First-principles data

Formula	Space group	System	Functional	Remark	Result
hafnium(IV) oxide (HfO2)	Pca2_1, #29	pair made of a H interstitial defect and Ti replacing Hf (H_{i}–Ti_{Hf}), charge -2, spin 1/2, about C1 symmetry, nucleus: Ti with 7 O at 2.08 to 2.47 Å, part of the defect and with the most spin	r2SCAN on HSE06 geometries	transition-metal guests' couplings missed their lab check; the electron may be partly the host's own; the orbital term is left out, and may be large; in a test radical the isotropic part was over 25% off the all-electron value	A_dip(⁴⁷Ti) (A∥ = A_iso + 2A_dip) 15.8 MHz
palladium monosilicide (PdSi)	Pnma, #62	isolated [001] wire in vacuum, 0.61 nm in diameter,, 12-atom Pd6Si6 repeat unit, axial transport at 300 K	PBEsol + non-self-consistent spin-orbit coupling on rescaled r2SCAN geometries	not checked against measurements	conductance in the ballistic limit (Fermi energy shifted by -0.2 eV) 1.97 G₀; conductance in the ballistic limit (Fermi energy shifted by -0.1 eV) 1.15 G₀; conductance in the ballistic limit (Fermi energy shifted by +0.1 eV) 1.05 G₀; conductance in the ballistic limit (Fermi energy shifted by +0.2 eV) 1.01 G₀
In-Ga-Zn oxide (amorphous, 10:1:1 metal atomic ratio)	-	O atom (neighbours In at 2.07 Å (which has 5 O), In at 2.08 Å (5 O), In at 2.17 Å (6 O); 2.62 Å from the defect) at an O vacancy (charge 0; the missing O was bonded to 3 In and 1 Zn; nearest metals In at 2.1 Å, In at 2.1 Å, Zn at 2.6 Å, In at 2.9 Å and Zn at 3.7 Å), smeared by 1 eV, energy axis anchored to the peak position measured for ZnO	r2SCAN with half a core hole	not checked against measurements; a learned potential made the glass	O K-edge absorption cross section at the 1st of 2 peaks 1.18 Mb; oxygen K-edge photoabsorption cross section at peak 2 of 2 1.00 Mb
wurtzite AlN	P63mc	Si on Al's site next to Ti on Al's site, charge 0, spin 1, about C1 symmetry, nucleus: Si with 4 N at 1.72 to 1.79 Å, part of the defect, 3.17 Å from the atom with the most spin	DD-PBE0 on HSE06 geometries	the isotropic part lacks core polarization	isotropic HFCC of ²⁹Si -18.2 MHz; b(²⁹Si) (A∥ = a + 2b) -0.66 MHz